DFT results

Compound	Case	Functional	Remark	Electric quadrupole coupling constant C_Q of the O-17 nucleus [MHz]
amorphous InGaZnO<sub>4</sub>	O atom (bonded to 2 In and 2 Zn at 2.01 to 2.14 Å), melt-quench model no. 5, without defects	HSE06 on r2SCAN geometries	such values missed their lab check; a learned potential made the glass	-3.44